First-principles data

Compound  Space group  Theory  Number of 5d electrons per samarium atom in filled states  Number of 6s electrons per thallium atom in filled states  Occupied Tl 6s band center relative to the Fermi level [eV]  Number of 6p electrons per thallium atom in filled states  Occupied Tl 6p band center relative to the Fermi level [eV]  Number of 2p electrons per carbon atom in filled states
Sm₃TlC  Pm3̄m, No. 221  r2SCAN  1.9  1.4  -6.23  2.6  -0.96  3.2